Computed values

At the r²SCAN, from the elastic constants level, MnAl (space group P-1) shows a polycrystalline longitudinal sound velocity of 6.39 km s⁻¹, a shear-wave speed in the polycrystal of 3.99 km s⁻¹ and a Debye characteristic temperature from elastic data of 534 K.

At the r²SCAN, from the elastic constants level, TiFe2La2Ca2KSbO12 (space group P-1, #2) shows a polycrystalline longitudinal sound velocity of 5.19 km s⁻¹, a shear-wave speed in the polycrystal of 3.09 km s⁻¹ and a Debye characteristic temperature from elastic data of 421 K.

According to r²SCAN, from the elastic constants, Zn2As2O7 (space group Fdd2) has a polycrystalline longitudinal sound velocity of 5.59 km s⁻¹, a shear-wave speed in the polycrystal of 2.88 km s⁻¹ and a Debye characteristic temperature from elastic data of 413 K.

According to r²SCAN+U, from the elastic constants, AuPt7Cu6Ca2O24 (space group P-1, #2) has a polycrystalline longitudinal sound velocity of 5.80 km s⁻¹, a shear-wave speed in the polycrystal of 2.90 km s⁻¹ and a Debye characteristic temperature from elastic data of 438 K.

At the r²SCAN, from the elastic constants level, ordered CaHf0.25Ti0.75O3 (space group P21/c, #14) shows a polycrystalline longitudinal sound velocity of 8.23 km s⁻¹, a shear-wave speed in the polycrystal of 4.73 km s⁻¹ and a Debye characteristic temperature from elastic data of 691 K.

According to r²SCAN+U, from the elastic constants, Fe6LaCaBa4O16 (space group P4/mmm, #123) has a polycrystalline longitudinal sound velocity of 6.39 km s⁻¹, a shear-wave speed in the polycrystal of 3.54 km s⁻¹ and a Debye characteristic temperature from elastic data of 494 K.

At the r²SCAN+rVV10, from the elastic constants level, HfK2O3 (space group Immm, #71) shows a polycrystalline longitudinal sound velocity of 4.73 km s⁻¹, a shear-wave speed in the polycrystal of 2.35 km s⁻¹ and a Debye characteristic temperature from elastic data of 258 K.

According to r²SCAN, from the elastic constants, Pa3Si (space group Pm-3m, #221) has a polycrystalline longitudinal sound velocity of 3.82 km s⁻¹, a shear-wave speed in the polycrystal of 2.13 km s⁻¹ and a Debye characteristic temperature from elastic data of 243 K.